## the reaction SiCl2CH3* → CH3* + SiCl2* on Si-terminated PtSi(011) (axes b < a < c)
r²SCAN+rVV10//rev-vdW-DF2 results
remark: the same calculation in rev-vdW-DF2 missed its lab check
Ea from the adsorbed reactant: 1.41 eV

## detachment of acac from BH2 in BH2OC(CH3)(CHC(CH3)(O))* on Ru(10-15), with both fragments remaining adsorbed, acac: acetylacetonate
optB88-vdW//rev-vdW-DF2 results
remark: the same calculation in rev-vdW-DF2 missed its lab check
Ea from the adsorbed reactant: 0.75 eV
Ea,app (from the gas-phase reactant): -2.17 eV

## transfer of the cyclic CCHCHCHCH ligand from adsorbed Rh(cyclo[CCHCHCHCH])(CO)2 to the Rh(211) surface, giving Rh(CO)2* and cyclo[CCHCHCHCH]*
r²SCAN+rVV10//rev-vdW-DF2 results
remark: the same calculation in rev-vdW-DF2 missed its lab check; the saddle has no imaginary mode on a rigid slab; the barrier may be too low, as DFT didn't follow the whole path; the slab's lower magnetic state isn't used
Ea from the adsorbed reactant: 0.75 eV

## C6* (chain) → CCCC* + C2* on Si-terminated Mo3Si(110), chain-C6: a chain of bare carbon atoms
r²SCAN+rVV10//rev-vdW-DF2 results
remark: the same calculation in rev-vdW-DF2 missed its lab check
Ea from the adsorbed reactant: 1.17 eV

## the reaction SiFN(CH3)2* → N(CH3)2* + SiF* on Si-terminated TaSi2(10-12)
rev-vdW-DF2 results
remark: this method missed its lab check
Ea from the adsorbed reactant: 0.38 eV

## CH2C(O)CHCHCHCH(ads) → CHCHCHCHC(CH)O(ads) + H(ads) on the Ir(211) surface
optB88-vdW//rev-vdW-DF2 results
remark: the same calculation in rev-vdW-DF2 missed its lab check
Ea from the adsorbed reactant: 0.74 eV

## CH3I* -> CH3* + I* on RhSi(011) with the MnP structure, Si-terminated, in the b < a < c setting
optB88-vdW//rev-vdW-DF2 results
remark: the same calculation in rev-vdW-DF2 missed its lab check
Ea from the adsorbed reactant: 0.54 eV
Ea,app (from the gas-phase reactant): -0.17 eV

## the reaction MoOI3* → MoOI2* + I* on Mo(321)
rev-vdW-DF2 results
remark: this method missed its lab check; a pose with a barely broken bond is lower; the barrier may be too low, as DFT didn't follow the whole path
Ea from the adsorbed reactant: 0.03 eV

## dissociation of adsorbed Ni(CO)4 into adsorbed Ni(CO)3 and CO on the Si-terminated NiSi2(111) surface
r²SCAN+rVV10//rev-vdW-DF2 results
remark: the same calculation in rev-vdW-DF2 missed its lab check
Ea from the adsorbed reactant: 0.42 eV
Ea,app (from the gas-phase reactant): -0.01 eV

## dissociation of adsorbed Si3H8 into adsorbed SiH3SiH2SiH2 and H on the Si-terminated (111) surface of C54-phase TiSi2 with 8.8 preadsorbed Si atoms per nm², supercell area of 1.36 nm²
r²SCAN+rVV10//rev-vdW-DF2 results
remark: the same calculation in rev-vdW-DF2 missed its lab check on clean surfaces' barriers
Ea from the adsorbed reactant: 0.83 eV
ETS − E(separately adsorbed products): 1.62 eV
Ea,app (from the gas-phase reactant): 0.35 eV

## surface reaction SiF2I2_ads → SiF2I_ads + I_ads on CoSi(100), Co/Si termination
RPBE//rev-vdW-DF2 results
Ea from the adsorbed reactant: 0.12 eV
Ea,app (from the gas-phase reactant): -0.03 eV

## reaction Al(Me-amd)Cl2* → Al(Me-amd)Cl* + Cl* on Al-terminated θ-CuAl2(001), Me-amd: N,N'-dimethylacetamidinate
rev-vdW-DF2 results
remark: this method missed its lab check
Ea from the adsorbed reactant: 0.40 eV
Ea,app (from the gas-phase reactant): -1.50 eV